1. tetragonal Rb2AgPdCl5 in P4/mmm, tetragonal: an optimally tuned hybrid (PBE-based, with a spin-orbit correction) theoretical smallest vertical gap minus fundamental gap at the optimally tuned hybrid level 0.66 eV